Calculated properties

The etch step (*CH2)2(*O)SiF + HF(g) + HF(g) → (*CH2)(*O)SiF2 + *CH3 + HF(g) (HF breaking the Si-C back bond, with a second HF as the proton's relay; CH2 in place of two of the site's O neighbours) on α-cristobalite SiO2(101) with 4.9 single silanols per nm² (1.63 nm² cell) was studied in ωB97M-V//r²SCAN+rVV10 with a CCSD(T) cluster correction (remark: r2SCAN+rVV10 missed its lab check on barriers), where its activation barrier (from the adsorbed state) equals 2.87 eV, its transition-state energy (relative to the separated reactants) equals 1.82 eV and its reverse barrier (from the adsorbed products) equals 3.18 eV.

Within r²SCAN+rVV10, a free-standing rhombohedral (R3) HfO2(111) slab with 5 cation layers (indexed on a 5.1 × 5.1 × 5.1 Å cell, in-plane lattice relaxed, with areas as cut, bare, faces named by its polarization as cut) (remark: not checked against measurements; the film left that phase as it relaxed, and what it became depends on the search; the k-mesh can miss a band edge) is found to have an ionisation energy (polarization's positive face) of 4.96 eV, an ionisation energy (polarization's negative face) of 7.37 eV, an electron affinity (polarization's positive face) of 2.13 eV, an electron affinity (polarization's negative face) of 4.53 eV and a calculated band gap (counting any surface states) of 2.84 eV.

Within HSE06 on r²SCAN geometries, an O atom (bonded to 1 In, 1 Ga and 1 Zn; 3.68 Å from the defect) at an O vacancy (charge 0; the missing O was bonded to 1 In, 1 Ga and 1 Zn; nearest metals Zn at 1.4 Å, Ga at 1.7 Å, In at 1.9 Å, Zn at 2.8 Å and Zn at 3.4 Å) in InGaZnO4 in a low-density amorphous state at 5.53 g/cm³ (remark: such values missed their lab check; a learned potential made the glass) is found to have a quadrupole coupling C_Q of ¹⁷O of 4.26 MHz.

An O atom (bonded to C and Si, and to Ru of the surface; one of 2 alike) of intact adsorbed Si(OEt)4 on Ru(0001)-(2×2) with 0.25 ML of O in hcp sites (coverage 0.99 per nm²) was studied in RPBE ΔSCF on r²SCAN+rVV10 geometries (remark: its lab check passed, but had no case like this), where its core-level O 1s binding energy (from the Fermi level, calibrated to one measured line) equals 532.38 eV.